First-principles data

## Nb2 Se1 (space group C2/m), (001)-oriented surface
RPBE results
remark: on (001), next to Nb
RPBE energy barrier for dissociative chemisorption of H2O(g): 0.78 eV
RPBE activation energy for H2O* dissociation: 1.08 eV
RPBE energy of the H2O dissociation transition state relative to the gas-phase molecule and clean surface: 0.778 eV
RPBE dissociative adsorption energy of H2O (adjacent fragments): -0.30 eV

## Ti1 W3 (space group Immm), (001)-oriented surface
RPBE results
remark: on the TiW side of (001), with the saddle 0.07 eV below the gas
RPBE energy barrier for dissociative chemisorption of H2O(g): 0.00 eV

## Al6 Co5 Mn1 (space group Cmmm), (132)-oriented surface
r²SCAN results
E_vac − E_F: 4.7 eV

## Ge1 Sc2 Se4 (space group Fd-3m)
HSE06 results
computed energy band gap: 1.2 eV

## cubic potassium tantalum oxide, ion: O, by: vacancy, directions: 3
a learned potential (on structures that it relaxed and DFT didn't) results
activation energy for oxygen migration in all three dimensions by the vacancy mechanism, from a machine-learned interatomic potential: 1.01 eV

## La1 O9 Ta3 (space group Cmcm), (100)-oriented surface
r2SCAN+rVV10 results
surface energy per unit area: 0.9 J/m2

## Ni1 Si2 Y1 (space group Cmcm)
r²SCAN results
incompressibility: 131 GPa

## As2 S6 Sn1 Tl2 (space group P-3)
r2SCAN+rVV10 results
heat of formation: -0.4 eV atom⁻¹

## SiC6As2H18Cl4 (space group P2_1/c), (11-1)-oriented surface
r2SCAN+rVV10 results
surface energy per unit area: 0.1 J/m2

## N6 Ta3 Y1 (space group Pmc2_1)
r²SCAN results
net magnetic moment μ: 0.0 μB per atom

## Bi1 Lu5 Pd2 (space group I4/mcm), (001)-oriented surface
r²SCAN results
E_vac − E_F: 3.8 eV

## double perovskite barium zinc tungstate
r²SCAN results
heat of formation: -2.7 eV atom⁻¹

## TiSn4O10 (space group P-1), (112) surface
r²SCAN results
surface energy per unit area: 1.1 J/m2

## Ag2 Mg1 Sr2 (space group C2/c)
r2SCAN, Reuss's bound at 300 K results
r2SCAN Reuss-averaged bulk modulus at room temperature: 30.8 GPa

## SrLaMnSbO6 (space group P21)
r2SCAN+U results
shear elastic modulus: 64 GPa
Young's modulus: 167 GPa

## Na24Er7SbBr48 (space group P-1)
HSE06 results
remark: 4f levels left out
computed energy band gap: 4.1 eV

## ZrCr2Al20 (space group Fd-3m)
r²SCAN results
shear elastic modulus: 56 GPa
Young's modulus: 141 GPa

## Ca3 In1 N3 (space group P6_3/m)
HSE06 results
computed minimum direct band gap: 1.80 eV
computed band gap with SOC: 1.45 eV

## Ba15 Cu1 Hf16 O48 (space group I4mm)
PBEsol results
remark: the magnetic order is undecided
net magnetic moment μ: 0.0 μB per atom

## Mg2GaPN4 (space group Pmn21)
an optimally tuned hybrid (PBE-based, with a spin-orbit correction) results
computed difference between the minimum direct gap and the fundamental gap with the optimally tuned hybrid functional: 0.00 eV

## As1 Ca2 O12 W2 Y1 (space group I4_1/a)
a search for surface states (r2SCAN) results
computed band gap narrowing due to unoccupied surface states: 0.01 eV
computed energy by which filled surface states extend into the bandgap: 0.00 eV
computed energy range of the band gap covered by surface states: 0.01 eV

## Co5 Fe2 (space group C2/m), (112)-oriented surface
BEEF-vdW, on RPBE's structures results
BEEF-vdW oxygen adsorption energy E_ads: -0.35 eV

## Fe1 Ni7 (space group Fm-3m), hydrogen in an interstitial position (H(i))
r²SCAN results
single-atom hydrogen binding energy in the host: -0.19 eV
effective volume of one added hydrogen atom: 2.3 Å^3

## Y3AsSe2 (space group Immm)
HSE06 with spin-orbit coupling results
HSE06 energy gap without minus with spin-orbit interaction: 0.00 eV

## kawazulite (Bi2Te2Se)
vdW-DF-cx results
ΔE_vac across an isolated layer: 0.00 eV

## Hf1 O4 Sn1 (space group Cmmm)
perturbation theory for the dielectric response (r2SCAN) results
optical dielectric constant entering the Fröhlich polaron model: 4.17

## C1 Hf3 P1 (space group Cmcm), (130)-oriented surface
r²SCAN results
E_vac − E_F: 3.7 eV

## Hf1 N1 Ti3 (space group Pmn2_1)
r²SCAN results
heat of formation: -0.8 eV atom⁻¹

## bixbyite In2O3 (space group Ia-3), ion: Cu, by: interstitial, directions: 1
a learned potential (on structures that it relaxed and DFT didn't) results
E_m (Cu_i, lowest-barrier path, MLIP): 0.33 eV

## Ba1 Bi2 Pd3 (space group C2/m)
r²SCAN results
computed energy band gap: 0.0 eV

## SrSn2P2 (space group R-3m)
HSE06 results
computed minimum direct band gap: 0.22 eV
computed band gap with SOC: 0.06 eV

## Ba24 In1 O60 Sc23 (space group Pm)
r²SCAN results
computed energy band gap: 3.1 eV